Calculations on the gas-phase protolysis ZrHCl3 + H2 → ZrH2Cl2 + HCl with collision-limit rate theory on ωB97M-V//ωB97X-D3(BJ) (remark: this method missed its lab check on rates; no saddle was found, and the real rate may be far lower) yield a log10 per-collision reaction probability (upper bound, 100 °C, high-pressure limit) of -26.5, a log10 per-collision reaction probability (upper bound, 200 °C, high-pressure limit) of -20.7, a log10 per-collision reaction probability (upper bound, 300 °C, high-pressure limit) of -16.9 and a log10 per-collision reaction probability (upper bound, 400 °C, high-pressure limit) of -14.3.

Calculations on the gas-phase reaction ScH<sub>2</sub>Cl + H<sub>2</sub> → ScH<sub>3</sub> + HCl with collision-limit rate theory on ωB97M-V//ωB97X-D3(BJ) (remark: this method missed its lab check on rates; no saddle was found, and the real rate may be far lower) yield a log10 per-collision reaction probability (upper bound, 100 °C, high-pressure limit) of -30.2, a log10 per-collision reaction probability (upper bound, 200 °C, high-pressure limit) of -23.9, a log10 per-collision reaction probability (upper bound, 300 °C, high-pressure limit) of -19.7 and a log10 per-collision reaction probability (upper bound, 400 °C, high-pressure limit) of -16.8.

Calculations on the gas-phase reaction In(OH)F<sub>2</sub> + H<sub>2</sub>O → In(OH)<sub>2</sub>F + HF with collision-limit rate theory on ωB97M-V//ωB97X-D3(BJ) (remark: this method missed its lab check on rates; no saddle was found, and the real rate may be far lower) yield a log10 per-collision reaction probability (upper bound, 100 °C, high-pressure limit) of -3.9, a log10 per-collision reaction probability (upper bound, 200 °C, high-pressure limit) of -3.2, a log10 per-collision reaction probability (upper bound, 300 °C, high-pressure limit) of -2.8 and a log10 per-collision reaction probability (upper bound, 400 °C, high-pressure limit) of -2.4.

With collision-limit rate theory on ωB97M-V//ωB97X-D3(BJ), we obtain for the gas-phase ligand exchange Ti(C2H5)F3 + Zn(C2H5)2 → Ti(C2H5)2F2 + Zn(C2H5)F (remark: not checked against measurements; no saddle was found, and the real rate may be far lower) a log10 per-collision reaction probability (upper bound, 100 °C, high-pressure limit) of -12.7, a log10 per-collision reaction probability (upper bound, 200 °C, high-pressure limit) of -10.0, a log10 per-collision reaction probability (upper bound, 300 °C, high-pressure limit) of -8.3 and a log10 per-collision reaction probability (upper bound, 400 °C, high-pressure limit) of -7.0.

Calculations on the homogeneous gas reaction in which ScCl<sub>3</sub> and Ga(CH<sub>3</sub>)<sub>3</sub> swap ligands to yield Sc(CH<sub>3</sub>)Cl<sub>2</sub> and Ga(CH<sub>3</sub>)<sub>2</sub>Cl with collision-limit rate theory on ωB97M-V//ωB97X-D3(BJ) (remark: not checked against measurements; no saddle was found, and the real rate may be far lower) yield a log10 per-collision reaction probability (upper bound, 100 °C, high-pressure limit) of -7.7, a log10 per-collision reaction probability (upper bound, 200 °C, high-pressure limit) of -5.8, a log10 per-collision reaction probability (upper bound, 300 °C, high-pressure limit) of -4.5 and a log10 per-collision reaction probability (upper bound, 400 °C, high-pressure limit) of -3.6.

With collision-limit rate theory on ωB97M-V//ωB97X-D3(BJ), we obtain for the gas-phase reaction NiCl<sub>2</sub> + H<sub>2</sub>O<sub>2</sub> → Ni(OOH)Cl + HCl (remark: this method missed its lab check on rates; no saddle was found, and the real rate may be far lower) a log10 per-collision reaction probability (upper bound, 100 °C, high-pressure limit) of -5.5, a log10 per-collision reaction probability (upper bound, 200 °C, high-pressure limit) of -4.2, a log10 per-collision reaction probability (upper bound, 300 °C, high-pressure limit) of -3.4 and a log10 per-collision reaction probability (upper bound, 400 °C, high-pressure limit) of -2.8.